r2SCAN meta-GGA predicts that Bi12TiO20 (I23) has an energy above the convex hull of 0.0 meV atom⁻¹, a cohesive energy (E$_{coh}$) of 4.18 eV per atom, a density of 8.96 g/cc and a DFT+SOC formation energy of -1.329 eV per atom. Experiment gives Bi12TiO20 (I23) a density of 9.1 g/cm³ (sillenite, single crystal, pycnometry).

HSE06 hybrid DFT gives the F-Sb pair (F$_{\mathrm{O}}$–Sb$_{\mathrm{Sn}}$) in rutile tin(IV) oxide (P4$_2$/mnm, tetragonal) a complex binding energy (p-type limit, E$_F$ = E$_v$, isolated defects minus complex) of -0.62 eV, a complex binding energy (E$_F$ = E$_v$ + E$_g$/2, isolated defects minus complex) of -0.62 eV, a complex binding energy (n-type limit, E$_F$ = E$_c$, isolated defects minus complex) of -0.62 eV and a complex binding energy (neutral pair from neutral constituents, isolated defects minus complex) of -0.62 eV.

r2SCAN meta-GGA predicts that a random alloy of La0.5Sc0.5VO4 (I41/amd) has a mean La–O NN distance of 2.48 Å and a mean Sc–O NN distance of 2.31 Å.

r2SCAN meta-GGA predicts that LaNiSi$_2$ (Cmcm, orthorhombic) has a calculated bandgap of 0.00 eV.

r²SCAN+U predicts that the (100) surface of Ca2MnAl2Si3O12(OH) (P21/m) (ending in Ca over O, O and O, from the bulk band edges) has an E$_{vac}$ − E$_{CBM}$ of 3.38 eV.

r2SCAN meta-GGA predicts that the (010) face of Ba$_3$Al$_4$O$_9$ (P-1, triclinic) (terminated by Ba over O, from the bulk band edges) has an E$_{vac}$ − E$_{CBM}$ of -0.04 eV.

r²SCAN with HSE06 band edges predicts that a B substitutional on Si (B$_{\mathrm{Si}}$) in carborundum (P6$_3$mc, hexagonal) (growth environment in which the defect forms most readily, lattice site 2b (1/3, 2/3, 0.06)) (remark: further charges may be stable) has a defect formation energy at the valence band maximum (q = +1) of 2.82 eV and a defect formation energy at the valence band maximum (q = -1) of 2.95 eV.

r²SCAN with HSE06 band edges gives N on O's site in Bi6Ti3TeO18 (P1) (site 1a at 0.39 0.36 0.41) a zero-phonon transition energy for electron capture by the q = 0 defect of 2.28 eV, a relaxation energy for electron capture in charge state 0 of 1.11 eV, an average vibrational quantum for electron capture by a centre of charge 0 of 54 meV, a S (Huang–Rhys, lower bound) for e⁻ capture at q = 0 of 20.5, a classical energy barrier to non-radiative electron capture by the defect in charge state 0 of 0.31 eV and a PL peak position for radiative electron capture by the 0 charge state of 1.17 eV.